r2SCAN+D3(BJ) predicts that antimony incorporated on the sulfur sublattice (Sb_S) (site 2 of 3) in PtTa2S6 in C2/m (1-in-18 replacement) has a unit-cell edge length a of 12.36 Å, a cell parameter along the b axis of 3.308 Å, a c of 10.16 Å, a mean distance between the dopant and its 3 nearest neighbours of 2.703 Å and a relative variation of the volume per atom of 4.715 %.
HSE06 hybrid DFT predicts that a (001) slab of ZrPdGe in Pnma (11.5 Å thin film) has a work function of 3.51 eV.
v2-sregTM gives the (100) surface of WAg in Cmme (4.7 Å film) a density of states N(E) averaged over approximately EF ± 0.2 eV of 0.673 states/eV per atom.
r2SCAN meta-GGA gives D022 VPd3 a unit-cell edge length a of 3.846 Å and a c of 7.805 Å. Experiment gives VPd3 (I4/mmm) a = 3.847, c = 7.753 Å (D022).
r2SCAN+rVV10 gives a sheet of PdGeS3 in Cmc21 (1 layer) an EA of 4.78 eV.
optB88-vdW gives the (110) surface of Pd2Au2Cu in C2/m (14.1 Å film) a work function of 5.17 eV.
r2SCAN meta-GGA predicts that the (110) surface of IrCo2Al in P4/mmm (5.5 Å film) has a surface energy per unit area of 1.93 J/m^2.
GGA-PBEsol predicts that As substituting for Pb (11-fold site) in Ba3Pb5 in Cmcm (1 in 20) has a substitutional energy of -0.27 eV.
HISS gives LaRhGe2 in Cmcm a density of states N(E) averaged over approximately EF ± 0.2 eV of 0.367 states/eV per atom.
GAM gives antimony incorporated on the silicon sublattice (Sb_Si) (6-fold site) in benitoite-type BaSi4O9 (1-in-8 replacement) a net spin magnetic moment per cell of 1 Bohr magnetons and a maximum spin magnetic moment on a single atom of 0.310 Bohr magnetons.
r2SCAN meta-GGA predicts that Zn4SSeTe2 in Amm2 (remark: doubtful: it includes the strain energy of another functional's geometry) has an E_f of -0.69 eV/atom.
r2SCAN meta-GGA gives a (101) slab of Ti5Rh4Pt in P4/mmm (5.7 Å thin film) a density of states N(E) averaged over approximately EF ± 0.2 eV of 1.113 states/eV per atom.
optB88-vdW gives La2Pt3NiIn2 in P3m1 a density of states N(E) averaged over approximately EF ± 0.2 eV of 0.502 states/eV per atom.
r2SCAN+SOC predicts that As substituting for S in Cs2WSBr5 in I4mm (1 in 4) (remark: doubtful: the average over energy may be far from the value at the Fermi level itself, and can even change the other way) has a density of states N(E) averaged over approximately EF ± 0.4 eV of 0.305 states/eV per atom.
GGA-PBEsol gives ZrSiP2 in Pm a bulk modulus B of 127 GPa.
r2SCAN meta-GGA gives neutral tin on the cobalt site (Sn_Co) in CoZnSnO4 in Imma (periodic cell with 28 atoms) (remark: doubtful: the moment doesn't fit the electron count, so bands are partly filled on this k-mesh) a calculated highest occupied to lowest unoccupied eigenvalue gap of 0.000 eV.